formula, space group, system, functional, remark, formation energy E_f [eV]
Ti5Pt3, P63/mcm, "neutral Ti vacancy (8-fold site), 32-atom cell, Ti-rich", PET-OMAD-S (machine-learned potential), -, 1.68
In5Al3Sb8, Pm, "neutral In vacancy (site 3 of 5), 32-atom cell, from the pure elements", r2SCAN, doubtful, 2.68
tetragonal Fe13Ir3, P4/mmm, "V_Ir⁰ (site 2 of 3), 32-atom cell, Ir-rich", r2SCAN, -, 2.79
Ti2Se3, R-3, "neutral H interstitial, 30-atom cell, Ti-rich", PBEsol, -, 0.60
trigonal In6NP5, P3m1, "N_In⁰ (site 1 of 6), 36-atom cell, from the pure elements", LDA, -, 3.30
tetragonal ordered Hf0.5Zr0.5O2, I41/a, "H_i⁰, 24-atom cell, from the pure elements", LDA, doubtful: it includes the strain energy of another functional's geometry, 2.33
Ca4GaSb, P4/mmm, "neutral Sb vacancy, 24-atom cell, from the pure elements", PBEsol, -, 3.47
tetragonal CaPdIn5, P4/mmm, "V_Pd⁰, 28-atom cell, from the pure elements", r²SCAN+rVV10, -, 1.92
monoclinic Ga3Al3N5P, Cm, "V_N⁰ (site 4 of 5), 36-atom cell, from the pure elements", HSE06, doubtful: it includes the strain energy of another functional's geometry, 4.86
LaAgGeTe3, P21/m, "neutral Ge-on-Te antisite (next to 1 Ag, 2 Ge and 3 La), 24-atom cell, from the pure elements", r2SCAN, -, 2.50
triclinic PbFe2P4O14, P-1, "Pb_Fe⁰ (site 2 of 2), 42-atom cell, from the pure elements", r²SCAN+rVV10, not the ground state, 3.06
trigonal Sr2Cu3Al6, P31m, "N_i⁰, 33-atom cell, from the pure elements", r²SCAN+rVV10, -, -1.36
tetragonal Ba2MgPd4In3, P-4m2, "Mg_Pd⁰ (site 1 of 3), 30-atom cell, from the pure elements", HSE06, doubtful: it includes the strain energy of another functional's geometry, 1.41
tetragonal MgPd14In, P4/mmm, "H_i⁰, 32-atom cell, from the pure elements", PBEsol, -, -0.38
rhombohedral Ga7P6Sb, R3m, "V_Ga⁰ (site 4 of 7), 42-atom cell, from the pure elements", r2SCAN, -, 4.41
monoclinic ordered InAs0.8Sb0.2, Cm, "In_i⁰, 30-atom cell, from the pure elements", OFR2, doubtful: it includes the strain energy of another functional's geometry, 2.13